Computed values

Compound	Symmetry	Functional	Remark	Elastic-constant Debye temperature T_D [K]
Ga2 Se4 Te1	I4/m	PBEsol+D3(BJ)	-	243.0
IrSbTe	Pca21	MACE-MPA-0 (machine-learned potential)	-	304.2
Al4 Cu1 Ni3 Rh4	Amm2	SevenNet-l3i5 (machine-learned potential)	-	187.9
Ba1 Cl2 H1	P2/m	PET-MAD-S 1.6 (machine-learned potential)	-	220.8
F2 Rb6 S1 Te1	Fm-3m	r2SCAN	-	196.6
Ni12 Re1 W2	I4/m	MACE-MPA-0 (machine-learned potential)	-	437.3
Cu3Al	Immm	PBEsol	-	363.0
Mo3 W1	Fm-3m	PBEsol	-	429.5
C3 Cr1 Mo1 W1	Amm2	PBEsol	doubtful: it relaxed to a cell whose proportions differ from the given one's by over 8%	770.8
Sc2LiAl2	P4/mbm	PBEsol	-	445.4
O8 Si3 W1	C222	CHGNet 0.3.0 (machine-learned potential)	-	582.0
Cr5 Re1	P-1	r2SCAN	-	547.1